DFT results

monoclinic CoSbTe [P21/c] by PBEsol => formation energy -0.29 eV per atom
tetragonal InAl2NP2 [I-4m2] by HSE06 => theoretical widest gap near the Fermi level 1.017 eV, theoretical gap between filled and empty levels 1.017 eV